Calculated properties

Crystal & Case & Method & Remark & Energy of the molecule beside the bond before it reacts (relative to the free gas and the empty glass) [eV] \\
\hline
a-SiCN:H with 39 at.% H (modeled as Si$_{36}$N$_{22}$C$_{28}$H$_{54}$) & reaction Si-C + HF → Si-F + H-C of one molecule with one Si-C bond, at a 1.91 Å scissile bond chosen as representative, where the attacked silicon has 1 N and 3 C ligands and the leaving carbon binds 4 Si, its other bonds at 99°, 102° and 108° to this one & r2SCAN on r2SCAN+rVV10 geometries & not checked against measurements; the glass is a bond-switching model & -0.26 \\
amorphous organosilicate dielectric (SiCOH) averaging 0.67 methyl groups per silicon atom (simulated as Si$_{27}$C$_{18}$O$_{45}$H$_{54}$) & reaction Si-O + HF → Si-F + H-O of one molecule with one Si-O bond, scission of one 1.64 Å bond chosen for its low-lying transition state, with 3 O and 1 C around the attacked silicon and 2 Si subtending 127° at the leaving oxygen & rev-vdW-DF2 on r2SCAN+rVV10 geometries & not checked against measurements; the glass is a bond-switching model & -0.36 \\